Computed values

LDA gives ScGe2SbS5 (P3m1) (remark: doubtful) a mean electron mass of 0.70 m_e.
r2SCAN predicts that an aluminum sulfide(0001) slab (R-3c) (d_slab = 10.9 Å) (remark: doubtful: it includes the strain energy of another functional's geometry) has a surface energy of 0.26 J/m2.